First-principles data

Q: What does DD-PBE0 on HSE06 geometries give for Si-site Ge (Ge(Si)) in β-Si₃N₄ (charge -1, spin 1/2, about Cs symmetry, nucleus: N with 2 Si at 1.70 Å and 1 Ge at 1.88 Å, 1.88 Å from the atom with the most spin) (remark: this charge is never the stable one)?
A: The ¹⁴N isotropic hyperfine coupling constant is 20.4 MHz, the dipolar hyperfine coupling T of ¹⁴N (A∥ = A_iso + 2T) is 1.37 MHz, the C_Q(¹⁴N) is -2.51 MHz and the Voronoi spin population of the atom is 0.033 electrons.